DFT results

Formula & System & Theory & Remark & Result \\
\hline
gaseous BHCl & name: chlorohydridoboron & ωB97X-D3(BJ) & - & B–H separation 1.194 angstrom; B–Cl separation 1.714 angstrom; angle Cl-B-H 124 deg \\
gaseous BH3(py)⁻ & doublet, anion of: trihydrido(pyridine)boron & ωB97X-D3(BJ) & - & B–H distance (center to ligand) 1.233 angstrom; B–N separation 1.573 angstrom; min ∠H-B-H 110 deg; ∠(H–B–H)_max 111 deg; smallest H–B–N valence angle 108 deg; maximum H–B–N valence angle 110 deg \\
gaseous BH(NEtMe)⁻ & singlet, anion of: (ethylmethylamido)hydridoboron & ωB97X-D3(BJ) & the ion is at best metastable & B–H distance (center to ligand) 1.246 angstrom; B–N separation 1.438 angstrom; angle H-B-N 106 deg \\
gaseous BHEt2⁺ & doublet, cation of: diethylborane & ωB97X-D3(BJ) & - & B–H distance (center to ligand) 1.184 angstrom; shortest center-to-ligand B-C distance 1.571 angstrom; longest B(center)–C(ligand) distance 1.658 angstrom; ∠C–B–C 110 deg; smallest C–B–H valence angle 122 deg; maximum C–B–H valence angle 129 deg \\
gaseous BH2Br & - & PBE0-D3(BJ) & - & B-H internuclear separation (center-ligand) 1.188 angstrom; B-Br internuclear separation (center-ligand) 1.889 angstrom; q(B) of the central atom, IAO -0.08 e; Q_Bader of the central B 1.85 e \\
gaseous BH(NMe2) & name: (dimethylamido)hydridoboron & ωB97X-D3(BJ) & - & B–H distance (center to ligand) 1.199 angstrom; B–N separation 1.377 angstrom; angle H-B-N 125 deg \\
gaseous BH2(CF3)⁺ & doublet, cation of: (trifluoromethyl)borane & ωB97X-D3(BJ) & - & B–H distance (center to ligand) 1.181 angstrom; B–C separation 2.028 angstrom; angle C-B-H 104 deg; ∠H–B–H 152 deg \\
gaseous BHI2⁺ & doublet, rearranged, cation of: diiodoborane & ωB97X-D3(BJ) & - & B–H separation 1.177 angstrom; minimum B-I distance 2.096 angstrom \\
product complex of the gas-phase ligand exchange MoH2Cp2 + BCl3 → MoHCp2Cl + BHCl2 & calculated as a singlet & ωB97X-D3(BJ) & - & B–H distance (bond formed in the reaction) 1.19 angstrom; B–H Mayer BO (bond made in the reaction) 0.96 \\
gaseous BH2(NH2) & name: aminoborane & ωB97X-D3(BJ) & - & B–H distance (center to ligand) 1.198 angstrom; B–N separation 1.391 angstrom; ∠H–B–H 122 deg; angle H-B-N 119 deg \\
gaseous BHCl2 & - & PBE0-D3(BJ) & - & B-H internuclear separation (center-ligand) 1.186 angstrom; B-Cl internuclear separation (center-ligand) 1.734 angstrom; q(B) of the central atom, IAO 0.07 e; Q_Bader of the central B 2.01 e \\
gaseous BH2(NEt2)⁺ & doublet, cation of: (diethylamino)borane & ωB97X-D3(BJ) & - & B–H distance (center to ligand) 1.190 angstrom; B–N separation 1.479 angstrom; ∠H–B–H 126 deg; angle H-B-N 117 deg \\
gaseous BH3(NCMe) & NCMe: acetonitrile & PBE0-D3(BJ) & - & B-H internuclear separation (center-ligand) 1.210 angstrom; B-N internuclear separation (center-ligand) 1.535 angstrom; q(B) of the central atom, IAO -0.43 e; Q_Bader of the central B 1.84 e \\
the gas-phase addition WO2Cl2 + BH3 → WH(O)(BH2O)Cl2 & - & ωB97X-D3(BJ) & - & B···H distance for the cleaved bond in the product 2.95 angstrom; B–H Mayer bond order in the product (broken bond) 0.00; W-H distance in the product (new bond) 1.70 angstrom; MBO(W–H) for the new bond in the product 0.94; B-O distance in the product (new bond) 1.36 angstrom; MBO(B–O) for the new bond in the product 1.09 \\